Calculated properties

formula  space group  case  functional  remark  surface energy [J/m²]
Al11As7Te6  F-43m  (110) surface  DFT-r2SCAN  -  0.62
Na7CaTi8Te16(10-10) surface  P-3m1, trigonal  -  DFT-r2SCAN  -  0.38
Ti2VMn  Fm-3m  (210) surface  DFT-r2SCAN  -  2.05
Ti4Mn2InSn(103) surface  P-4m2, tetragonal  -  DFT-r2SCAN  -  1.58
KNaHgGe(100) surface  P21/m, monoclinic  -  r2SCAN+rVV10  -  0.38
WTeO6(121) surface  Imma, orthorhombic  -  DFT-r2SCAN  may be polar  0.93
V9TlSn2(10-10) surface  P-3c1, trigonal  -  DFT-r2SCAN  -  1.90
Sc2NiCu(211) surface  Pm-3m, cubic  no spin  DFT-r2SCAN  -  1.56
K8Ag2WS8(010) surface  C2, monoclinic  -  DFT-r2SCAN  -  0.21
TaPtCu  Pnma  (103) surface  DFT-r2SCAN  -  1.97
full-Heusler Mn2TiSi(111) surface  -  -  DFT-r2SCAN  -  2.17
Nb4Mo2AlBi(010) surface  Pmmm, orthorhombic  -  DFT-r2SCAN  -  2.01